{"formula": "CsCo2P2", "sg": "I4/mmm", "xc": "MGGAC", "DOS near EF (about ±0.2 eV) [states/eV per atom]": 0.476}
{"formula": "CoCu2Al4", "sg": "R-3m", "case": "(11-20) surface, 6.9 Å film", "xc": "r2SCAN+rVV10", "remark": "doubtful: it includes the strain energy of another functional's geometry", "γ_surf [J m-2]": 1.59}
{"formula": "wurtzite-stannite SnCdCu₂S₄", "case": "Zn-on-Cd substitution (Zn_Cd), 1 in 4", "xc": "r2SCAN meta-GGA", "remark": "doubtful: the result may have an error that comes from the set-up or the analysis", "calculated widest DOS gap near the Fermi level EF [eV]": 0.617, "lab value": "undoped SnCdCu2S4 (stannite, I-42m): band gap = 1.24 eV (300 K, direct, average or recommended value)"}
{"formula": "Pt₈YLa₃", "sg": "Cm", "case": "Hf-on-La substitution (Hf_La) (next to 4 La and 12 Pt), 1 in 9", "xc": "r2SCAN meta-GGA", "remark": "doubtful: the average over energy may be far from the value at the Fermi level itself, and can even change the other way", "DOS near EF (about ±0.4 eV) [states/eV per atom]": 0.485}
{"formula": "Sc2RuZn4", "sg": "P4/nmm", "xc": "AM05", "DOS near EF (about ±0.4 eV) [states/eV per atom]": 0.292}
{"formula": "Ru₂Mo₃Nb₄(10-10) slab", "sg": "P-3m1", "case": "7.7 Å film", "xc": "r2SCAN+rVV10", "remark": "doubtful", "DOS near EF (about ±0.2 eV) [states/eV per atom]": 0.851}
{"formula": "θ-CuAl₂", "sg": "I4/mcm", "case": "vanadium-on-Cu substitution, 12.5% V", "xc": "SG4", "DOS near EF (about ±0.4 eV) [states/eV per atom]": 0.418}
{"formula": "Al₃Ga₃P₂As₄", "sg": "Pm", "xc": "GFN1-xTB (tight binding)", "bulk modulus K [GPa]": 65}
{"formula": "Sn₃RhIr₂Mg₃", "sg": "P-62m", "case": "neutral antisite Mg on the Sn sublattice (Mg_Sn), 27-atom cell", "xc": "r2SCAN meta-GGA", "DOS near EF (about ±0.4 eV) [states/eV per atom]": 0.416}
{"formula": "InCu₄Sb", "sg": "F-43m", "case": "Pb-on-Sb substitution (Pb_Sb), 1 in 4", "xc": "r2SCAN meta-GGA", "remark": "doubtful: the k-mesh, or the interpolation on it, may be too coarse", "mean distance between the dopant and its 16 nearest neighbours [angstrom]": 3.038}
{"formula": "wolframite-type NiMoO4", "sg": "P2/c", "case": "Ir substituting for Mo, 1 in 4", "xc": "DFT (PBEsol)", "remark": "not the ground state", "net spin magnetization integrated over the cell [μ_B]": 6.989, "maximum local spin moment [μ_B]": 1.298}
{"formula": "EuPtGe3", "sg": "I4mm", "case": "(100) surface, 4.4 Å film", "xc": "DFT (PBEsol)", "⟨dNN⟩ [angstrom]": 2.628, "film thickness (nucleus to nucleus) [angstrom]": 2.985, "minimum distance between any two atoms [angstrom]": 2.480}